Measurements on NiSi2 (Fm-3m) find a work function of 5.03 eV. AM05 predicts that the (111) surface of NiSi2 in Fm-3m (9.4 Å film) has a WF of 4.5 eV.